Relaxed structures from a DFT study of interstitial C at the metastable form of the coincidence interface of C54 TiSi2(001) with N-terminated TiN(111)

They can include metastable forms and reference structures, such as a clean host or a free molecule. Learned potentials proposed many of the starting structures, and made any amorphous part.

A slab (CN76Si80Ti97, net moment 1 μB), relaxed in r2SCAN with the first 59 atoms held:
254
Lattice="11.873 4.1324 0 2.3153 12.3972 0 0 0 33.23" pbc="T T F"
Ti 6.681 12.847 12.448
Ti 1.513 0.639 12.522
Ti 5.979 2.877 12.541
Ti 7.616 5.262 12.514
Ti 4.733 5.464 12.549
Ti 12.098 7.407 12.549
Ti 9.21 7.651 12.517
Ti 6.356 7.856 12.505
Ti 3.435 8.077 12.505
Ti 7.928 10.238 12.548
Ti 5.11 10.427 12.481
Ti 3.102 3.053 12.57
Ti 10.534 5.026 12.566
Ti 1.791 5.681 12.616
Ti 10.799 10.035 12.579
Ti 2.23 10.663 12.608
Ti 12.423 12.433 12.615
Ti 9.538 12.677 12.582
Ti 11.206 15.053 12.567
N 4.486 2.087 13.59
N 1.609 2.26 13.645
N 10.602 6.675 13.614
N 7.726 6.929 13.596
N 1.984 7.333 13.628
N 6.113 4.529 13.705
N 6.452 9.472 13.668
N 5.291 12.108 13.702
N 9.004 4.4 13.827
N 9.258 9.31 13.815
N 3.703 9.65 13.781
N 10.833 11.763 13.75
N 7.948 11.984 13.769
N 2.391 12.278 13.806
N 9.711 14.342 13.759
N 12.093 9.033 13.856
N 12.606 14.183 13.867
N 3.217 4.712 14.22
N 4.814 7.095 14.188
Si 4.128 8.533 15.147
Ti 4.155 11.219 15.131
Si 6.618 12.36 15.052
Ti 9.077 11.016 15.167
Si 8.97 5.514 15.3
Ti 6.744 7.011 15.324
Ti 11.276 15.274 15.314
Si 1.839 1.852 15.378
Ti 4.311 2.91 15.352
Si 6.627 4.293 15.409
Si 4.253 5.746 15.351
Ti 11.431 7.12 15.373
Si 9.136 8.355 15.383
Si 6.536 9.832 15.397
Si 11.361 12.067 15.446
Si 13.204 13.62 15.448
Si 9.004 14.188 15.393
Si 11.645 4.557 15.455
Ti 1.834 7.019 15.526
Si 11.561 9.672 15.485
Si 1.997 4.238 15.583
N 4.492 2.131 6.512
N 1.606 2.35 6.519
N 8.991 4.295 6.523
N 6.107 4.516 6.523
N 3.222 4.738 6.53
N 10.604 6.695 6.522
N 7.722 6.906 6.512
N 4.834 7.121 6.518
N 1.954 7.342 6.542
N 12.217 9.093 6.538
N 9.342 9.304 6.518
N 6.456 9.517 6.503
N 3.566 9.732 6.517
N 10.96 11.694 6.539
N 8.079 11.915 6.509
N 5.188 12.133 6.5
N 2.306 12.348 6.519
N 12.568 14.083 6.536
N 9.697 14.304 6.526
Ti 2.987 1.402 7.331
Ti 11.981 5.747 7.349
Ti 9.1 5.964 7.343
Ti 6.218 6.186 7.342
Ti 7.836 8.576 7.332
Ti 4.951 8.792 7.333
Ti 9.45 10.969 7.347
Ti 6.569 11.188 7.317
Ti 3.688 11.401 7.332
Ti 8.185 13.583 7.337
Ti 7.484 3.576 7.351
Ti 4.6 3.795 7.351
Ti 1.721 4.011 7.361
Ti 3.334 6.402 7.363
Ti 10.717 8.356 7.354
Ti 2.071 9.008 7.37
Ti 12.329 10.752 7.383
Ti 11.067 13.358 7.368
Ti 12.682 15.75 7.355
N 1.493 0.676 8.874
N 5.998 2.849 8.876
N 3.106 3.077 8.881
N 10.494 5.024 8.886
N 7.62 5.236 8.879
N 4.72 5.457 8.894
N 1.838 5.677 8.906
N 12.101 7.426 8.885
N 9.222 7.637 8.881
N 6.335 7.842 8.867
N 3.452 8.063 8.886
N 10.834 10.031 8.911
N 7.962 10.245 8.868
N 5.07 10.464 8.858
N 2.19 10.673 8.89
N 12.447 12.419 8.912
N 9.579 12.639 8.892
N 6.693 12.863 8.865
N 11.199 15.027 8.9
Ti 4.495 2.158 10.019
Ti 1.605 2.348 10.042
Ti 9 4.295 10.035
Ti 10.609 6.686 10.038
Ti 7.711 6.892 10.024
Ti 4.83 7.116 10.024
Ti 9.339 9.3 10.03
Ti 6.451 9.513 10.017
Ti 3.571 9.724 10.035
Ti 8.079 11.912 10.008
Ti 5.183 12.124 9.986
Ti 9.697 14.315 10.037
Ti 6.108 4.52 10.07
Ti 3.228 4.74 10.069
Ti 1.955 7.326 10.095
Ti 12.222 9.089 10.064
Ti 10.96 11.698 10.091
Ti 2.311 12.333 10.059
Ti 12.584 14.076 10.069
N 6.578 11.177 11.228
N 2.993 1.411 11.26
N 7.504 3.576 11.299
N 4.599 3.806 11.309
N 1.727 4.014 11.32
N 12.001 5.738 11.29
N 9.12 5.966 11.294
N 6.207 6.178 11.291
N 3.331 6.391 11.328
N 10.719 8.376 11.299
N 7.827 8.577 11.268
N 4.96 8.772 11.256
N 2.068 9.005 11.328
N 9.433 10.984 11.323
N 3.706 11.385 11.295
N 11.063 13.375 11.332
N 8.193 13.595 11.264
N 12.706 15.745 11.328
N 12.322 10.753 11.353
Ti 3.023 9.069 17.391
Ti 7.818 9.079 17.425
Si 7.785 11.816 17.415
Ti 10.167 13.198 17.436
Ti 5.476 13.252 17.376
Si 7.786 3.538 17.542
Ti 5.462 4.99 17.48
Ti 10.214 4.953 17.462
Si 7.914 6.377 17.539
Si 5.428 7.722 17.486
Si 10.208 10.433 17.541
Si 5.452 10.579 17.471
Si 3.002 11.788 17.474
Si 12.572 14.674 17.527
Si 5.507 2.244 17.578
Si 0.79 2.265 17.621
Si 3.119 3.591 17.594
Si 3.149 6.332 17.562
Si 10.186 7.666 17.582
Ti 12.629 9.088 17.649
Si 12.509 11.764 17.697
Si 3.127 2.188 19.641
Si 10.175 3.583 19.647
Si 5.513 6.378 19.622
Si 3.029 7.729 19.627
Si 7.82 7.712 19.607
Ti 5.436 9.123 19.6
Si 3.102 10.48 19.606
Si 7.865 10.497 19.577
Si 10.153 11.814 19.646
Si 5.387 11.855 19.586
Ti 7.81 13.205 19.645
Si 10.221 14.596 19.649
Ti 0.725 0.797 19.672
Si 0.692 3.544 19.735
Si 5.446 3.57 19.66
Ti 3.105 4.971 19.703
Ti 7.848 4.959 19.655
Si 10.266 6.326 19.655
Ti 10.223 9.077 19.704
Ti 12.555 13.248 19.689
Si 12.607 10.484 19.759
Ti 4.263 7.019 21.733
Ti 9.035 7.037 21.741
Si 6.669 8.413 21.705
Ti 6.614 11.156 21.714
Si 4.265 1.538 21.781
Ti 1.942 2.9 21.8
Ti 6.675 2.886 21.792
Si 4.319 4.257 21.831
Si 9.068 4.259 21.755
Si 6.619 5.624 21.769
Si 1.878 5.657 21.839
Si 11.416 5.668 21.844
Si 1.911 8.418 21.83
Si 4.231 9.812 21.769
Si 8.96 9.783 21.779
Ti 11.35 11.139 21.846
Si 4.286 12.527 21.799
Si 9.049 12.556 21.816
Ti 13.744 15.292 21.751
Si 11.422 8.421 21.907
Si 11.315 13.857 21.857
Si 4.445 5.683 23.842
Si 9.047 5.666 23.835
Si 4.295 8.403 23.759
Si 6.76 9.73 23.819
Si 6.665 12.508 23.829
Si 2.018 1.478 23.863
Si 1.819 4.34 23.914
Si 11.416 4.273 23.879
Ti 6.653 7.083 23.902
Si 8.894 8.425 23.855
Si 13.662 13.987 23.885
Si 6.778 4.322 23.952
Ti 1.983 7.049 24.029
Si 11.553 9.731 24.047
Ti 8.965 11.092 24.017
Ti 4.307 11.175 24.039
Si 11.553 12.397 24.016
Si 8.765 13.853 23.983
Ti 11.407 15.312 23.973
Ti 4.258 2.954 24.067
Ti 11.435 7.012 24.109
Si 3.086 8.987 25.695
Si 9.957 12.716 25.721
Si 0.779 0.819 25.844
Si 3.153 5.252 25.813
Si 5.585 8.765 25.789
Si 10.06 9.067 25.779
Si 8.619 6.96 25.86
Si 6.617 10.976 25.887
Si 1.985 3.067 25.978
Ti 10.044 4.772 25.962
Ti 5.762 5.376 25.96
Ti 5.747 13.371 26.004
Ti 7.104 2.866 26.079
Ti 12.355 13.718 26.052
C 11.436 15.444 26.191
Si 4.5 3.248 26.676

A slab (N76Si80Ti97, net moment 3.7 μB), relaxed in r2SCAN with the first 59 atoms held:
253
Lattice="11.873 4.1324 0 2.3153 12.3972 0 0 0 33.23" pbc="T T F"
Ti 6.681 12.847 12.448
Ti 1.513 0.639 12.522
Ti 5.979 2.877 12.541
Ti 7.616 5.262 12.514
Ti 4.733 5.464 12.549
Ti 12.098 7.407 12.549
Ti 9.21 7.651 12.517
Ti 6.356 7.856 12.505
Ti 3.435 8.077 12.505
Ti 7.928 10.238 12.548
Ti 5.11 10.427 12.481
Ti 3.102 3.053 12.57
Ti 10.534 5.026 12.566
Ti 1.791 5.681 12.616
Ti 10.799 10.035 12.579
Ti 2.23 10.663 12.608
Ti 12.423 12.433 12.615
Ti 9.538 12.677 12.582
Ti 11.206 15.053 12.567
N 4.486 2.087 13.59
N 1.609 2.26 13.645
N 10.602 6.675 13.614
N 7.726 6.929 13.596
N 1.984 7.333 13.628
N 6.113 4.529 13.705
N 6.452 9.472 13.668
N 5.291 12.108 13.702
N 9.004 4.4 13.827
N 9.258 9.31 13.815
N 3.703 9.65 13.781
N 10.833 11.763 13.75
N 7.948 11.984 13.769
N 2.391 12.278 13.806
N 9.711 14.342 13.759
N 12.093 9.033 13.856
N 12.606 14.183 13.867
N 3.217 4.712 14.22
N 4.814 7.095 14.188
Si 4.128 8.533 15.147
Ti 4.155 11.219 15.131
Si 6.618 12.36 15.052
Ti 9.077 11.016 15.167
Si 8.97 5.514 15.3
Ti 6.744 7.011 15.324
Ti 11.276 15.274 15.314
Si 1.839 1.852 15.378
Ti 4.311 2.91 15.352
Si 6.627 4.293 15.409
Si 4.253 5.746 15.351
Ti 11.431 7.12 15.373
Si 9.136 8.355 15.383
Si 6.536 9.832 15.397
Si 11.361 12.067 15.446
Si 13.204 13.62 15.448
Si 9.004 14.188 15.393
Si 11.645 4.557 15.455
Ti 1.834 7.019 15.526
Si 11.561 9.672 15.485
Si 1.997 4.238 15.583
N 4.492 2.131 6.512
N 1.606 2.35 6.52
N 8.991 4.295 6.523
N 6.107 4.516 6.523
N 3.222 4.738 6.53
N 10.604 6.695 6.522
N 7.722 6.906 6.512
N 4.834 7.121 6.518
N 1.954 7.342 6.543
N 12.217 9.093 6.538
N 9.342 9.304 6.518
N 6.456 9.517 6.503
N 3.566 9.732 6.517
N 10.96 11.694 6.539
N 8.079 11.915 6.509
N 5.188 12.133 6.5
N 2.306 12.348 6.519
N 12.568 14.083 6.536
N 9.697 14.304 6.526
Ti 2.987 1.401 7.331
Ti 11.981 5.747 7.349
Ti 9.1 5.964 7.343
Ti 6.218 6.186 7.342
Ti 7.836 8.576 7.332
Ti 4.951 8.792 7.333
Ti 9.45 10.969 7.347
Ti 6.569 11.188 7.317
Ti 3.688 11.401 7.332
Ti 8.185 13.583 7.337
Ti 7.484 3.576 7.351
Ti 4.6 3.795 7.351
Ti 1.721 4.011 7.361
Ti 3.334 6.402 7.363
Ti 10.717 8.356 7.354
Ti 2.071 9.008 7.37
Ti 12.329 10.752 7.383
Ti 11.067 13.358 7.368
Ti 12.682 15.75 7.355
N 1.493 0.676 8.874
N 5.998 2.849 8.876
N 3.105 3.077 8.881
N 10.494 5.024 8.886
N 7.62 5.236 8.879
N 4.72 5.457 8.894
N 1.838 5.677 8.906
N 12.101 7.426 8.885
N 9.222 7.636 8.881
N 6.335 7.842 8.867
N 3.453 8.063 8.886
N 10.834 10.031 8.911
N 7.962 10.245 8.867
N 5.07 10.464 8.858
N 2.19 10.673 8.89
N 12.447 12.419 8.912
N 9.58 12.639 8.892
N 6.693 12.863 8.865
N 11.199 15.027 8.9
Ti 4.495 2.158 10.019
Ti 1.605 2.348 10.042
Ti 9 4.295 10.035
Ti 10.61 6.686 10.038
Ti 7.711 6.892 10.024
Ti 4.83 7.116 10.024
Ti 9.339 9.3 10.03
Ti 6.451 9.513 10.016
Ti 3.571 9.724 10.036
Ti 8.079 11.912 10.008
Ti 5.183 12.124 9.986
Ti 9.698 14.315 10.037
Ti 6.108 4.52 10.07
Ti 3.228 4.74 10.069
Ti 1.955 7.326 10.096
Ti 12.222 9.089 10.064
Ti 10.96 11.698 10.091
Ti 2.311 12.333 10.06
Ti 12.584 14.076 10.069
N 6.578 11.177 11.228
N 2.993 1.411 11.26
N 7.504 3.576 11.299
N 4.599 3.806 11.309
N 1.727 4.014 11.32
N 12.001 5.738 11.29
N 9.12 5.966 11.294
N 6.207 6.178 11.291
N 3.331 6.391 11.328
N 10.719 8.375 11.299
N 7.827 8.576 11.267
N 4.96 8.772 11.256
N 2.069 9.005 11.328
N 9.433 10.984 11.323
N 3.706 11.385 11.295
N 11.063 13.375 11.332
N 8.192 13.595 11.264
N 12.706 15.745 11.328
N 12.322 10.753 11.353
Ti 3.023 9.067 17.387
Ti 7.818 9.081 17.428
Si 7.786 11.818 17.42
Ti 10.167 13.198 17.437
Ti 5.477 13.252 17.379
Si 7.785 3.538 17.541
Ti 5.461 4.987 17.483
Ti 10.213 4.956 17.46
Si 7.914 6.379 17.538
Si 5.427 7.722 17.484
Si 10.208 10.431 17.542
Si 5.454 10.581 17.471
Si 3.004 11.792 17.473
Si 12.571 14.675 17.52
Si 5.508 2.243 17.582
Si 0.792 2.264 17.623
Si 3.117 3.587 17.597
Si 3.147 6.327 17.561
Si 10.187 7.667 17.585
Ti 12.629 9.086 17.65
Si 12.509 11.759 17.694
Si 3.132 2.189 19.648
Si 10.167 3.584 19.634
Si 5.513 6.38 19.62
Si 3.034 7.729 19.618
Si 7.814 7.712 19.609
Ti 5.439 9.124 19.599
Si 3.105 10.477 19.594
Si 7.86 10.499 19.583
Si 10.155 11.815 19.644
Si 5.387 11.856 19.591
Ti 0.722 0.796 19.676
Si 0.692 3.54 19.738
Si 5.446 3.564 19.671
Ti 3.11 4.968 19.706
Ti 7.841 4.96 19.653
Si 10.268 6.326 19.658
Ti 10.219 9.078 19.709
Ti 7.806 13.205 19.656
Ti 12.554 13.248 19.676
Si 10.212 14.598 19.652
Si 12.606 10.48 19.757
Si 9.073 4.263 21.741
Ti 4.261 7.018 21.729
Ti 9.037 7.051 21.739
Si 6.67 8.422 21.714
Ti 6.609 11.157 21.727
Ti 13.746 15.296 21.719
Si 4.264 1.527 21.805
Ti 1.938 2.891 21.812
Ti 6.686 2.902 21.813
Si 4.324 4.251 21.85
Si 6.61 5.631 21.772
Si 1.878 5.655 21.831
Si 1.912 8.408 21.806
Si 4.226 9.813 21.76
Si 8.959 9.797 21.789
Ti 11.353 11.141 21.846
Si 4.279 12.523 21.805
Si 9.051 12.547 21.816
Si 11.324 13.846 21.832
Si 11.405 5.651 21.863
Si 11.418 8.421 21.908
Si 4.311 8.404 23.746
Si 4.418 5.681 23.846
Si 9.057 5.682 23.805
Si 6.754 9.745 23.846
Si 13.687 13.982 23.823
Si 1.949 1.46 23.883
Si 11.342 4.195 23.895
Si 1.788 4.34 23.898
Ti 6.659 7.084 23.912
Si 8.883 8.441 23.86
Si 6.628 12.482 23.875
Si 8.707 13.813 23.938
Ti 11.356 15.255 23.94
Si 6.853 4.435 23.985
Ti 1.99 7.045 24.015
Si 11.55 9.74 24.037
Ti 8.978 11.116 24.047
Ti 4.272 11.17 24.046
Si 11.596 12.412 24.021
Ti 4.21 2.94 24.089
Ti 11.408 7.015 24.12
Si 3.09 8.955 25.678
Si 10.07 12.942 25.687
Si 0.641 0.794 25.849
Si 3.066 5.237 25.795
Si 5.579 8.704 25.801
Si 10.066 9.111 25.772
Ti 9.813 4.594 25.933
Si 8.792 7 25.881
Si 6.516 10.958 25.925
Ti 6.777 2.902 25.971
Si 1.862 3.052 25.965
Ti 5.688 5.346 25.989
Ti 5.622 13.342 26.02
Ti 12.481 13.911 25.994
Si 4.338 3.25 26.71

A slab (CN76Si80Ti97), relaxed in r2SCAN with the first 59 atoms held:
254
Lattice="11.873 4.1324 0 2.3153 12.3972 0 0 0 33.23" pbc="T T F"
Ti 6.681 12.847 12.448
Ti 1.513 0.639 12.522
Ti 5.979 2.877 12.541
Ti 7.616 5.262 12.514
Ti 4.733 5.464 12.549
Ti 12.098 7.407 12.549
Ti 9.21 7.651 12.517
Ti 6.356 7.856 12.505
Ti 3.435 8.077 12.505
Ti 7.928 10.238 12.548
Ti 5.11 10.427 12.481
Ti 3.102 3.053 12.57
Ti 10.534 5.026 12.566
Ti 1.791 5.681 12.616
Ti 10.799 10.035 12.579
Ti 2.23 10.663 12.608
Ti 12.423 12.433 12.615
Ti 9.538 12.677 12.582
Ti 11.206 15.053 12.567
N 4.486 2.087 13.59
N 1.609 2.26 13.645
N 10.602 6.675 13.614
N 7.726 6.929 13.596
N 1.984 7.333 13.628
N 6.113 4.529 13.705
N 6.452 9.472 13.668
N 5.291 12.108 13.702
N 9.004 4.4 13.827
N 9.258 9.31 13.815
N 3.703 9.65 13.781
N 10.833 11.763 13.75
N 7.948 11.984 13.769
N 2.391 12.278 13.806
N 9.711 14.342 13.759
N 12.093 9.033 13.856
N 12.606 14.183 13.867
N 3.217 4.712 14.22
N 4.814 7.095 14.188
Si 4.128 8.533 15.147
Ti 4.155 11.219 15.131
Si 6.618 12.36 15.052
Ti 9.077 11.016 15.167
Si 8.97 5.514 15.3
Ti 6.744 7.011 15.324
Ti 11.276 15.274 15.314
Si 1.839 1.852 15.378
Ti 4.311 2.91 15.352
Si 6.627 4.293 15.409
Si 4.253 5.746 15.351
Ti 11.431 7.12 15.373
Si 9.136 8.355 15.383
Si 6.536 9.832 15.397
Si 11.361 12.067 15.446
Si 13.204 13.62 15.448
Si 9.004 14.188 15.393
Si 11.645 4.557 15.455
Ti 1.834 7.019 15.526
Si 11.561 9.672 15.485
Si 1.997 4.238 15.583
N 4.492 2.131 6.512
N 1.606 2.35 6.52
N 8.991 4.295 6.523
N 6.107 4.516 6.523
N 3.222 4.738 6.53
N 10.604 6.695 6.522
N 7.722 6.906 6.512
N 4.834 7.121 6.518
N 1.954 7.342 6.543
N 12.217 9.093 6.538
N 9.342 9.304 6.518
N 6.456 9.517 6.503
N 3.566 9.732 6.517
N 10.96 11.694 6.539
N 8.079 11.915 6.509
N 5.188 12.133 6.5
N 2.306 12.348 6.519
N 12.568 14.083 6.536
N 9.697 14.304 6.526
Ti 2.987 1.401 7.331
Ti 11.981 5.747 7.349
Ti 9.1 5.964 7.343
Ti 6.218 6.186 7.342
Ti 7.836 8.576 7.332
Ti 4.951 8.792 7.333
Ti 9.45 10.969 7.347
Ti 6.569 11.188 7.318
Ti 3.688 11.401 7.332
Ti 8.185 13.583 7.337
Ti 7.484 3.576 7.351
Ti 4.6 3.795 7.351
Ti 1.721 4.011 7.361
Ti 3.334 6.402 7.363
Ti 10.717 8.356 7.354
Ti 2.071 9.008 7.37
Ti 12.33 10.752 7.383
Ti 11.067 13.358 7.368
Ti 12.682 15.75 7.356
N 1.493 0.676 8.874
N 5.998 2.849 8.876
N 3.106 3.077 8.881
N 10.495 5.024 8.887
N 7.62 5.236 8.88
N 4.72 5.457 8.894
N 1.838 5.677 8.906
N 12.101 7.426 8.886
N 9.222 7.636 8.881
N 6.335 7.842 8.867
N 3.453 8.063 8.886
N 10.834 10.031 8.911
N 7.962 10.245 8.868
N 5.07 10.464 8.858
N 2.19 10.673 8.89
N 12.447 12.419 8.912
N 9.58 12.639 8.892
N 6.693 12.863 8.865
N 11.199 15.027 8.9
Ti 4.495 2.157 10.019
Ti 1.605 2.348 10.042
Ti 9 4.295 10.035
Ti 10.609 6.686 10.037
Ti 7.711 6.893 10.024
Ti 4.831 7.116 10.024
Ti 9.339 9.3 10.031
Ti 6.451 9.513 10.016
Ti 3.571 9.724 10.036
Ti 8.079 11.912 10.008
Ti 5.183 12.124 9.986
Ti 9.697 14.316 10.037
Ti 6.108 4.52 10.07
Ti 3.227 4.74 10.069
Ti 1.956 7.326 10.096
Ti 12.222 9.088 10.064
Ti 10.96 11.697 10.091
Ti 2.311 12.333 10.06
Ti 12.584 14.076 10.069
N 6.578 11.177 11.229
N 2.993 1.411 11.26
N 7.504 3.575 11.299
N 4.599 3.806 11.309
N 1.728 4.014 11.32
N 12.001 5.738 11.29
N 9.12 5.966 11.294
N 6.207 6.178 11.291
N 3.331 6.391 11.327
N 10.719 8.375 11.299
N 7.827 8.576 11.268
N 4.96 8.772 11.256
N 2.069 9.005 11.328
N 9.433 10.984 11.322
N 3.706 11.385 11.295
N 11.064 13.375 11.333
N 8.192 13.595 11.264
N 12.706 15.745 11.328
N 12.322 10.753 11.353
Ti 3.026 9.072 17.387
Ti 7.819 9.078 17.434
Si 7.788 11.815 17.415
Ti 10.17 13.201 17.432
Ti 5.478 13.254 17.372
Si 7.79 3.545 17.541
Ti 5.464 4.994 17.48
Ti 10.217 4.961 17.467
Si 5.43 7.721 17.487
Si 10.211 10.436 17.539
Si 5.451 10.577 17.467
Si 3.007 11.791 17.468
Si 12.577 14.681 17.526
Si 5.507 2.246 17.575
Si 0.788 2.276 17.616
Si 3.12 3.592 17.595
Si 3.151 6.336 17.558
Si 7.915 6.379 17.553
Si 10.187 7.672 17.587
Ti 12.631 9.095 17.649
Si 12.512 11.771 17.695
Si 3.133 2.188 19.641
Si 5.517 6.378 19.625
Si 3.037 7.74 19.619
Si 7.822 7.708 19.64
Ti 5.459 9.116 19.596
Si 3.111 10.477 19.598
Si 7.877 10.497 19.579
Si 10.152 11.823 19.641
Si 5.405 11.858 19.575
Ti 7.81 13.209 19.642
Si 10.217 14.599 19.636
Ti 0.72 0.802 19.65
Si 0.695 3.549 19.739
Si 5.439 3.573 19.655
Si 10.165 3.589 19.654
Ti 3.103 4.979 19.698
Ti 7.842 4.951 19.67
Si 10.251 6.344 19.669
Ti 10.217 9.087 19.707
Ti 12.554 13.26 19.689
Si 12.598 10.489 19.752
Ti 4.253 7.022 21.729
Si 4.239 9.774 21.717
Ti 6.634 11.156 21.704
Si 4.314 12.549 21.737
Ti 13.775 15.319 21.74
Si 4.288 1.521 21.802
Ti 1.934 2.874 21.818
Ti 6.681 2.903 21.766
Si 4.306 4.258 21.831
Si 9.076 4.269 21.79
Si 6.61 5.635 21.785
Si 11.377 5.641 21.81
Si 1.88 5.673 21.815
Ti 9.041 7.057 21.798
Si 1.912 8.419 21.812
Si 6.69 8.429 21.758
Si 8.97 9.79 21.812
Ti 11.363 11.18 21.842
Si 9.048 12.573 21.801
Si 11.394 8.423 21.889
Si 11.328 13.905 21.857
Si 9.104 5.649 23.838
Si 4.287 5.695 23.838
Si 4.471 8.388 23.787
Si 6.675 12.466 23.815
Si 1.751 4.332 23.864
Si 6.556 4.279 23.927
Si 11.559 4.293 23.931
Ti 6.672 6.989 23.933
Si 1.867 9.931 23.863
Ti 4.319 11.145 23.871
Si 8.742 13.914 23.943
Si 1.931 1.349 23.961
Ti 11.407 7 24.049
Ti 1.955 7.067 24.013
Si 8.823 8.499 23.982
Si 6.67 9.765 23.958
Si 11.565 9.769 23.965
Ti 9.015 11.164 23.995
Si 11.581 12.501 23.979
Ti 11.296 15.332 24.028
Ti 4.197 2.943 24.073
C 12.986 15.394 25.382
Si 3.379 9.228 25.689
Si 10.092 13.039 25.701
Si 2.851 5.144 25.803
Si 7.812 5.205 25.829
Si 10.108 9.489 25.772
Si 1.809 2.828 25.907
Ti 5.803 13.233 25.949
Ti 10.25 4.835 25.958
Ti 5.369 5.332 26.034
Si 9.554 7.232 26.045
Si 5.46 7.971 26.043
Si 5.658 10.529 26.015
Ti 12.668 13.582 26.002
Ti 6.537 2.872 26.114
Si 4.147 3.197 26.777
